Simulation summary

formula	symmetry	functional	remark	E_f [eV per atom]
SrYCuSTe2	Cmcm	vdW-DF3-opt2	doubtful: it includes the strain energy of another functional's geometry	-1.43
Bi₃Sc₅SbTe	Cm	DFT (r2SCAN)	-	-1.02